{"compound": "(100) monoclinic Pt2Pd3Zn2 surface", "space_group": "C2/m", "system": "4.4 Å film", "method": "HSE06 hybrid DFT", "remark": "doubtful: it includes the strain energy of another functional's geometry", "surface energy σ [J m-2]": 1.65}